Computed values

tetragonal scandium disilicide (I41/amd) by HSE06 hybrid DFT → density of states within about 0.2 eV of the Fermi level 0.302 states/eV per atom
orthorhombic V2Al (Cmcm), +1% biaxial strain in the (010) plane by PET-MAD-S 1.6 (machine-learned potential) (remark: without LO-TO splitting) → highest zone-center phonon frequency 391 cm-1
Cu2YBiO6 (R3) by DFT (PBEsol) → net magnetic moment 0.0 μB/atom
Mg6Rh2Pd (P-3m1) by MACE-MPA-0 (machine-learned potential) → volume 17 Å³/atom